Computed values

Crystal & Symmetry & System & Theory & Remark & Result \\
\hline
NaBaLaBr$_6$ & P3 & - & HSE & doubtful & hole mass (harmonic mean over directions) 0.881 m_e \\
graţianite (MnBi$_2$S$_4$) & - & spins ferromagnetic & r²SCAN & - & volume 24.0 Å³ per atom \\